First-principles data

## Sr2TiPbO6 (Fm-3m), on the lattice of Ba2TiPbO6
HISS results
theoretical band gap: 3.64 eV

## Li<sub>6</sub>SbO<sub>5</sub>I (F-43m)
DD-r²SCANH results
theoretical band gap: 5.26 eV

## Cu<sub>2</sub>ScAlCl<sub>8</sub> (C2)
HSE06 results
theoretical band gap: 4.18 eV

## Zr<sub>2</sub>Co<sub>2</sub>NiPd (C2/m)
r²SCAN results
theoretical band gap: 0.00 eV